First-principles data

LDA gives trigonal TiO$_{2}$(10-11) (space group P3$_{2}$21, #154) (7.8 Å slab) a surface energy of 0.33 J m-2. Experiment gives TiO2 (rutile, P42/mnm) a mean surface energy of 2.2 J/m² (anhydrous surface). PBE predicts that monoclinic HfTiSi$_{2}$(010) (space group P2$_{1}$/m, #11) (5.5 Å slab) (remark: doubtful: it includes the strain energy of another functional's geometry) has a surface energy of 1.86 J m-2.